| Compound | Symmetry | Theory | Remark | Static permittivity |
|---|---|---|---|---|
| trigonal KCdBiCl6 | P312 | r2SCAN | - | 8.5 |
| tetragonal K4OBrI | I4mm | PBEsol | doubtful | 9.6 |
| rhombohedral In6WO12 | R-3 | PBEsol | - | 39.6 |
| hexagonal cesium hydride | P63/mmc | PBEsol | - | 7.8 |